Simulation summary

GGA-PBEsol predicts that LaO6Sr2Ta [R-3, #148] (remark: without LO-TO splitting) has an ω_max(Γ) of 765 cm⁻¹.
TPSSh gives 15R-CSi (pressurized to 20 GPa) a computed band gap of 2.57 eV. Experiment gives CSi (15R, R3m) at ambient pressure a band gap of 2.9 eV (300 K).
PET-OMat-S (machine-learned potential) predicts that As2Bi2HgIn [Pm, #6] (remark: without LO-TO splitting) has an ω_max(Γ) of 150 cm⁻¹.
r²SCAN gives GaInMo2O6 [Pm, #6] (remark: without LO-TO splitting) an ω_max(Γ) of 678 cm⁻¹.
GGA-PBEsol gives S2SeZn3 [P3m1, #156] (under biaxial strain of -1.5% in the (0001) plane) (remark: without LO-TO splitting) an ω_max(Γ) of 337 cm⁻¹.
GGA-PBEsol predicts that Al4Co3Ir [P4/mmm, #123] has a bulk modulus of 206 GPa.
r²SCAN gives Mg5SSe4 [I4/mmm, #139] (under biaxial strain of -1.5% in the (001) plane) a V/N of 19.5 Å3/atom.
GGA-PBEsol gives rhombohedral LaFeO3 [R-3c] (+1.2% biaxial strain in the (0001) plane) (remark: doubtful) a strain-induced change in total energy of 2.903 meV/atom and an average in-plane stress (tensile positive) of 3.319 GPa.
r²SCAN predicts that MgO3Ti [R32, #155] has a calculated density of 3.727 g/cm³, a mean NN distance of 1.972 angstrom, an a of 5.032 angstrom, a lattice parameter c of 14.65 angstrom and a Ti-site bond length averaged over the 6 nearest neighbours of 2.011 angstrom. Experimentally, MgO3Ti (hexagonal, R-3) has a density of 3.85 g/cm³ (298 K).
GGA-PBEsol predicts that LaN2OTa [Fmm2, #42] has a minimum optical phonon frequency ω_min at the Γ point (imaginary modes negative) of -33.22 cm⁻¹, a direction-averaged optical dielectric constant of 10.45 and an isotropically averaged refractive index n(λ → ∞) of 3.233.
GGA-PBEsol gives BiF6HgLi [P3, #143] (remark: without LO-TO splitting) an ω_max(Γ) of 405 cm⁻¹.
PBEsol+DMFT gives Co4NbNi [F-43m, #216] (lattice fixed to that of NbIrCo4) a largest lasting magnetic moment of any d shell in the paramagnetic regime of 0.553 μB, a largest unscreened (instantaneous) d-shell local moment of 1.763 μB and a quasiparticle mass renormalisation of 1.967.
SevenNet-l3i5 (machine-learned potential) gives AsGa2Al2N5 [R3m] a ΔE_f of -0.59 eV per atom.
Stillinger-Weber (force field) gives S2SeTeZn4 [Pm, #6] (ε_[100] = +0.8%, uniaxial) a strain-induced change in total energy of 0.487 meV/atom and a uniaxial tensile stress (negative in compression) of 0.869 GPa.
SCAN+rVV10 predicts that Rh2Ru [Immm, #71] has a computed band gap of 0.00 eV.
EAM (force field) gives NiAu4Ag [P4/mmm] a bulk modulus of 145 GPa.
r²SCAN predicts that InB4P3As2 [R3m] (at 1.5 GPa) has a minimum optical phonon frequency ω_min at the Γ point (imaginary modes negative) of 28.64 cm⁻¹.
MACE-MPA-0 (machine-learned potential) predicts that YPdZn4 [R3m] has a ΔE_f of -0.41 eV per atom.
MACE-MPA-0 (machine-learned potential) predicts that HfMnTi4 [C2/m, #12] has an isotropic shear modulus μ (Hill approximation) of 56.42 GPa, a Young's modulus E in the Hill approximation of 149.2 GPa, a Voigt-Reuss-Hill Poisson ratio ν_VRH of 0.323, a longitudinal wave speed c_L in a polycrystal of 5.511 km s⁻¹, a S-wave velocity of the polycrystalline material of 2.821 km s⁻¹ and a Debye characteristic temperature from elastic data of 368.9 K.
r²SCAN+D4 predicts that F6InLa [Fm-3m, #225] has an average electron effective mass of 0.78 mₑ.
GGA-PBEsol gives AgCaKSSe [P-1, #2] a computed band gap of 2.36 eV.
PBE0 gives Al2Ga3P3Sb2 [Imm2, #44] (under biaxial strain of -1% in the (001) plane) a computed band gap of 1.61 eV.
GGA-PBEsol gives GeSn [P63mc, #186] a D(E) averaged from about 0.2 eV below to about 0.2 eV above E_F of 0.040 states/eV per atom.
HSE gives CdMoO6Sr2 [I4/m, #87] (lattice fixed to that of Sr2ZnMoO6) a computed band gap of 3.79 eV.
GGA-PBEsol predicts that Ba2RhTaO6 [Fm-3m] (remark: doubtful) has a hole effective mass (harmonic mean over directions) of 2.003 mₑ.
GGA-PBEsol gives GeMoNi [Imma, #74] a longitudinal wave speed c_L in a polycrystal of 6.227 km s⁻¹, a S-wave velocity of the polycrystalline material of 3.308 km s⁻¹ and a Debye characteristic temperature from elastic data of 469.8 K.
r²SCAN+D3(BJ) gives AuScTe3 [Cmc21, #36] a ΔE_f of -0.59 eV per atom.
r²SCAN predicts that AsLa2P4Sc3 [Imm2, #44] has a D(E) averaged from about 0.4 eV below to about 0.4 eV above E_F of 0.116 states/eV per atom, a highest zone-center phonon frequency of the computed cell of 324.6 cm⁻¹ and a ΔH_mix relative to La5P4As (Immm) and Sc5P4As (Immm) of 134.6 meV/atom.
HISS predicts that AlMo4NbPt2 [P-4m2, #115] (lattice fixed to that of NbMo4Pt2Cu) has a D(E) averaged from about 0.2 eV below to about 0.2 eV above E_F of 0.606 states/eV per atom.
MS2 predicts that BiHNa2 [I4mm, #107] has a ΔE_f of -0.15 eV per atom.
r²SCAN gives TaH [Cccm] (remark: without LO-TO splitting) an ω_max(Γ) of 1503 cm⁻¹.
r²SCAN predicts that IrNb6Sn [Pm-3, #200] has a ΔE_f of -0.31 eV per atom.